According to Boltzmann equation in r²SCAN+rVV10, Pb1 Se4 Sn3 (space group P21/m) has a ratio of coherence conductivity κ_c to total lattice thermal conductivity κ_L at 300 K (BTE with the r2SCAN functional) of 9.21 %, an average phonon broadening relative to mode frequency at 300 K from the BTE with the r2SCAN functional of 2.16 % and a directionally averaged lattice thermal conductivity κ_L at 300 K from the r2SCAN phonon BTE of 1.26 W/(m·K).

According to Boltzmann equation in r²SCAN+rVV10, Al6Sb4Te3 (space group R3) has a ratio of coherence conductivity κ_c to total lattice thermal conductivity κ_L at 300 K (BTE with the r2SCAN functional) of 0.70 %, a ratio of the largest to the smallest principal lattice thermal conductivity at 300 K in r2SCAN with van der Waals interactions of 1, a vdW-corrected r2SCAN phonon thermal conductivity κ_ph in the direction of poorest heat conduction at 300 K of 9.46 W/(m·K), a r2SCAN+vdW average phonon linewidth-to-frequency ratio at 300 K of 0.4 % and a directionally averaged lattice thermal conductivity κ_L at 300 K from the r2SCAN phonon BTE of 9.66 W/(m·K).